| compound | system | functional | remark | ²⁷Al quadrupolar coupling constant [MHz] | EFG asymmetry (V_xx − V_yy)/V_zz | local spin population from Voronoi analysis [electrons] | site-projected net spin of s character (PAW sphere) [electrons] | site-projected net spin of p character (PAW sphere) [electrons] |
|---|---|---|---|---|---|---|---|---|
| sapphire (aluminum oxide) | C in an interstitial position, charge +3, spin 1/2, about C1 symmetry, nucleus: Al with 6 O at 1.75 to 2.17 Å, 2.43 Å from the atom with the most spin | hybrid DFT (HSE06) | a lower, rearranged state exists | 4.20 | 0.86 | 0.006 | 0.002 | 0.002 |